Calculated properties

1. diffusion of the interstitial C along the coincidence interface of B20 CoSi(001) with Ti-terminated TiN(111), matched at 6:15 surface cells, rotated by 0°, TiN strained by 1.5% and -2.4%: DFT (r2SCAN) (remark: this method missed its lab check; an idealized interface; the host has moments that may be an artifact; not relaxed in its magnetic state; r2SCAN probably overstates its magnetism; the interface was relaxed in a higher electronic state) defect formation energy at the boundary minus that of the same defect in bulk CoSi -4.05 eV